First-principles data

With DFT-r2SCAN, we obtain for AlCu2W (space group No. 99) a ρ_ab (phonon-limited, 300 K) of 13.65 μΩ cm, a 300 K lattice-scattering resistivity along c of 20.53 μΩ cm, an electron-phonon coupling constant λ of 0.416 and an electron mean free path (EMFP) at 300 K of 9.880 nm.